| compound | space group | theory | result |
|---|---|---|---|
| SrAgP | P$\bar{6}$m2, #187 | r²SCAN | interband contribution to ε$_{2}$ at 3 eV 12; interband contribution to ε$_{2}$ at 5 eV 7.7 |
| Ta$_{3}$PdCu | I4mm, #107 | r²SCAN | interband contribution to ε$_{2}$ at 0.5 eV 76; interband contribution to ε$_{2}$ at 0.75 eV 39; interband contribution to ε$_{2}$ at 1 eV 27; interband contribution to ε$_{2}$ at 1.25 eV 28; interband contribution to ε$_{2}$ at 1.5 eV 19; interband contribution to ε$_{2}$ at 2 eV 23 |
| ordered Hf$_{0.5}$Ti$_{1.5}$C | P$\bar{3}$m1, #164 | r²SCAN | interband contribution to ε$_{2}$ at 3 eV 13; interband contribution to ε$_{2}$ at 5 eV 11 |
| Zr$_{6}$RuIr | I4/mmm, #139 | r²SCAN | interband contribution to ε$_{2}$ at 3 eV 16; interband contribution to ε$_{2}$ at 5 eV 11 |
| LaRh$_{2}$In$_{5}$ | Immm, #71 | r²SCAN | interband contribution to ε$_{2}$ at 0.5 eV 49; interband contribution to ε$_{2}$ at 0.75 eV 48; interband contribution to ε$_{2}$ at 1 eV 37; interband contribution to ε$_{2}$ at 1.25 eV 27; interband contribution to ε$_{2}$ at 1.5 eV 23; interband contribution to ε$_{2}$ at 2 eV 15 |
| Ti$_{4}$Rh$_{2}$N | Fd$\bar{3}$m, #227 | r²SCAN | interband contribution to ε$_{2}$ at 0.5 eV 64; interband contribution to ε$_{2}$ at 0.75 eV 63; interband contribution to ε$_{2}$ at 1 eV 38; interband contribution to ε$_{2}$ at 1.25 eV 29; interband contribution to ε$_{2}$ at 1.5 eV 27; interband contribution to ε$_{2}$ at 2 eV 19 |
| TiTaFe$_{2}$ | P4/mmm, #123 | r²SCAN | interband contribution to ε$_{2}$ at 0.5 eV 18; interband contribution to ε$_{2}$ at 0.75 eV 18; interband contribution to ε$_{2}$ at 1 eV 21; interband contribution to ε$_{2}$ at 1.25 eV 24; interband contribution to ε$_{2}$ at 1.5 eV 27; interband contribution to ε$_{2}$ at 2 eV 26 |
| Hf$_{4}$TaN$_{4}$ | I4/m, #87 | r²SCAN | interband contribution to ε$_{2}$ at 0.5 eV 35; interband contribution to ε$_{2}$ at 0.75 eV 41; interband contribution to ε$_{2}$ at 1 eV 44; interband contribution to ε$_{2}$ at 1.25 eV 41; interband contribution to ε$_{2}$ at 1.5 eV 29; interband contribution to ε$_{2}$ at 2 eV 21 |